DFT results

| compound | space group | functional | result |
|---|---|---|---|
| Ca2Ir3AgSn4 | #115 | r2SCAN | N(E_F) with SOC 0.54 per eV per atom |
| HfMoCr | #74 | r2SCAN | 44 component of the elastic stiffness tensor in Voigt notation 64.5 GPa; 55 component of the elastic stiffness tensor in Voigt notation 59.4 GPa; 66 component of the elastic stiffness tensor in Voigt notation 56.1 GPa |
| W2MoTe2Se4 | #156 | r2SCAN+rVV10 shifted to the HSE06 gap | calculated onset–gap separation (E_onset − E_gap) 0.72 eV; direct absorption onset at α = 10 μm⁻¹ 1.75 eV; linear absorption coefficient (direct transitions, 589 nm) 17 per μm; photovoltaic efficiency limit of a 0.5 μm film from direct optical transitions 13.5 % |
| Ru2MoGa | P4/mmm | r2SCAN | spectral reflectance R(λ) at 450 nm 54 %; spectral reflectance R(λ) at 550 nm 57 %; spectral reflectance R(λ) at 633 nm 57 %; spectral reflectance R(λ) at 650 nm 57 % |
| Ti3InN | #12 | r2SCAN | C_abs/V of a small sphere in water (400–700 nm) 16 μm²/μm³; C_abs/V of a small sphere in water (700–1350 nm) 5.0 μm²/μm³ |
| Ba3GeS5 | Pnma | r2SCAN+rVV10 | m*_h,a 1.0 m_0; effective mass of holes in the c direction 5.6 m_0; hole effective mass along b 10 m_0 |
| Ca2CuAl | #38 | r2SCAN | plasma energy 4.73 eV; r.m.s. Fermi speed 5.69 ×10⁵ m/s; ρ_0 × λ 13.4 ×10⁻¹⁶ Ω m²; smallest principal plasma frequency 2.96 eV; largest intraband plasma frequency 6.16 eV; figure of merit ρλ along the optimal transport axis 8.79 ×10⁻¹⁶ Ω m² |
| K3CmAs2S8 | C2/c | r2SCAN+rVV10 | heat of formation -1.1 eV/atom |
| Sr3GaSn2 | #62 | r2SCAN | Sr-4d N(E_F) per eV per Sr atom 0.48; Ga-4s N(E_F) per eV per Ga atom 0.041; Ga-4p N(E_F) per eV per Ga atom 0.42; Sn-5s N(E_F) per eV per Sn atom 0.010; Sn-5p N(E_F) per eV per Sn atom 0.49 |
| Ba3PtAg2 | #10 | r2SCAN | spectral reflectance R(λ) at 450 nm 31 %; spectral reflectance R(λ) at 550 nm 35 %; spectral reflectance R(λ) at 633 nm 43 %; spectral reflectance R(λ) at 650 nm 45 % |
| Ta2NbB6 | #191 | r2SCAN | Nb quadrupolar coupling constant C_Q (absolute value) 32.2 MHz; max. NQR freq. (Nb) 5.37 MHz; zz component of the B electric-field-gradient tensor in its principal axis system 0.04 ×10²¹ V/m²; boron electric field gradient (EFG) asymmetry parameter 0.56; B quadrupolar coupling constant C_Q (absolute value) 0.042 MHz; max. NQR freq. (B) 0.022 MHz |
| K3LuP2 | #72 | r2SCAN+rVV10 shifted to the HSE06 gap | refractive index at 589 nm for light polarized along a 2.49; real part of the refractive index for E ∥ b at 589 nm 2.54; n (E ∥ c, λ = 589 nm) 2.66 |